Calculated properties

With HISS, we obtain for near-interface trivalent germanium (two Ge back bonds, one O back bond), Al$_2$O$_3$ on Ge(001) (0.8 Å into the Ge from interface 1, the upper (001) face of Ge against Al2O3) (remark: one site in one model; the same calculation in HSE06 failed its lab check on Si and SiC) a defect level (0/-1) above E$_V$ of germanium of 0.31 eV. With r2SCAN, we obtain for interstitial H near the interface of GeO2 on Ge(001) (1.7 Å into the amorphous GeO2 from interface 1, bonded to 1 O at charge +1, bonded to 1 H at charge -1) (remark: one site in one model; its rebonding leaves an atom further out short of a bond; the defect moves or rebonds away from this site; its depth differs with its charge; the same calculation in HSE06 missed its lab check) a defect level (+1/-1) above E$_V$ of germanium of 0.17 eV.